{"compound": "low-density amorphous structure of InGaZnO₄ at 5.53 grams per cubic centimetre", "system": "Zn atom (bonded to 4 O; 3.31 Å from the defect) at an O vacancy holding one H (charge +1; as H on metal; the missing O was bonded to 3 In and 1 Ga; nearest metals Ga at 1.9 Å, In at 2.2 Å, In at 2.4 Å, In at 2.6 Å and Zn at 3.3 Å)", "method": "HSE06 on r2SCAN geometries", "remark": "such values missed their lab check; a learned potential made the glass; includes a lasting rearrangement of the glass", "C_Q (e²qQ/h) of ⁶⁷Zn [MHz]": -27.2}